DFT results

| crystal | space group | functional | mean atomic volume [A^3/atom] |
|---|---|---|---|
| Sc4Bi3S | Cmmm | BEEF-vdW | 25.4 |